[HSEsol] Ru5Co (P-3m1), silver substituting for ruthenium (site 5 of 5), 10% Ag (remark: doubtful: the cells may be in different spin or electronic states, so their differences needn't come from the stated change): degree of spin polarisation around EF = -0.03 %, total spin moment ms of the cell = 5.191 μ_B
[rVV10] Pt4SSe7 (P3m1), neutral H interstitial, 36-atom cell: D(E) averaged from about 0.4 eV below to about 0.4 eV above EF = 0.273 states/eV per atom
[MACE-MPA-0 (machine-learned potential)] Ag5Al4 (I4/mmm), neutral silver vacancy (next to 6 Ag and 6 Al), 27-atom cell, Al-rich: defect formation energy = 0.49 eV
[DFT (PBEsol)] Fe6Co5Pt (P-3m1), aluminum substituting for iron (next to 8 Co and 6 Fe), 1 in 18: ΔE_sub = -1.16 eV
[BEEF-vdW] MgTi2Pt2CuZn2 (P-4m2), neutral platinum vacancy (8-fold site), 32-atom cell: D(E) averaged from about 0.4 eV below to about 0.4 eV above EF = 0.619 states/eV per atom
[MACE-MPA-0 (machine-learned potential)] SrCa4Au2 (P2_1/m): GH = 9.40 GPa, aggregate Young's modulus Y (VRH) = 25.08 GPa, Poisson's ratio νH in the Hill approximation = 0.334, isotropic aggregate VP = 2.857 km s⁻¹, S-wave velocity of the polycrystalline material = 1.425 km s⁻¹, ΘD (elastic) = 148.6 K
[DFT-LDA] CaGeSeO6 (P312), (11-20)-oriented surface, 4.9 Å film (remark: doubtful: it includes the strain energy of another functional's geometry): surface energy σ = 1.14 J m-2
[DFT (PBEsol)] ilmenite-type ZnSiO3 (R-3), tungsten substituting for silicon, 1 in 8: total spin moment ms of the cell = 2 μ_B